DFT results

* 4H-SiC [P6_3mc, no. 186], Ir_{Si}, 4H polytype, charge 0, spin 1/2, on the hexagonal site of Si, about Cs symmetry, nucleus: Si with 4 C at 1.86 to 1.88 Å, 3.11 Å from the atom with the most spin, mean of 2 alike: hybrid DFT (HSE06) (remark: the isotropic part lacks core polarization) smallest-magnitude principal value of the ²⁹Si hyperfine tensor -20.1 MHz, intermediate-magnitude principal value of the ²⁹Si hyperfine tensor -21.1 MHz, ²⁹Si A-tensor eigenvalue of greatest magnitude -25.0 MHz